DFT results

crystal, space group, case, method, result
orthorhombic Y2Pt3ZnGa4, "C222, no. 21", "Ni dopant on a Pt site (Ni_Pt) (4-fold site), 1 in every 9 substituted", HSE06, DOS within ~0.4 eV of EF 0.376 states/eV per atom
trigonal NbSnS2Se2, "P-3m1, no. 164", "In dopant on a Sn site (In_Sn), 1 in every 4 substituted", HSE06, DOS within ~0.4 eV of EF 0.277 states/eV per atom
hexagonal Ta2Mo5C3N4, "P-6m2, no. 187", -, optB88-vdW, DOS within ~0.4 eV of EF 0.429 states/eV per atom
MgHfZn2, Fm-3m, "In substituting for Zn, 1 in 16", r2SCAN, DOS within ~0.4 eV of EF 0.347 states/eV per atom
trigonal BaCa2RuFe2O9, "P3m1, no. 156", -, r2SCAN+rVV10, DOS within ~0.4 eV of EF 0.185 states/eV per atom; spin polarization ratio near the Fermi energy -3.78 %; maximum local spin moment 3.453 Bohr magnetons
orthorhombic VCrB2, "Amm2, no. 38", "neutral vacant B site (Va_B) (site 2 of 2), 28-site supercell", HSE06, DOS within ~0.4 eV of EF 0.321 states/eV per atom
TiAu2, I4/mmm, "Ge substituting for Au, 1 in 18", PBEsol, DOS within ~0.4 eV of EF 0.736 states/eV per atom; spin polarization ratio near the Fermi energy 13.96 %; net spin magnetic moment per cell 3.14 Bohr magnetons; maximum local spin moment 0.574 Bohr magnetons
tetragonal TaPd6Al, "P4/mmm, no. 123", "neutral vacant Ta site (Va_Ta), 32-site supercell", HSE06, DOS within ~0.4 eV of EF 0.404 states/eV per atom